Computed values

At the HSE level, a (101)-oriented film of Ti3MoCo2 (about 9 Å thick ({310} on the underlying cubic axes), with Rh for the outermost Co) shows a density of states within about 0.2 eV of the Fermi energy of 0.448 states/eV per atom, a spin polarization around the Fermi energy of 44.71 % and a maximum local spin moment of 1.675 μB.

At the r²SCAN level, a (100)-oriented surface of Nb2Rh5Pt5 in C2/m, monoclinic (5.2 Å film) shows a workfunction of 4.67 eV.

According to r²SCAN, a neutral O monovacancy (VO) (site 4 of 4) in Na4TiO4 in P-1, triclinic (36-atom cell, from the pure elements) has an energy of formation of 5.90 eV.

At the HSE level, the (100) surface of Hf2Zn2Ga in Cmmm (10.5 Å film) shows a workfunction of 4.41 eV.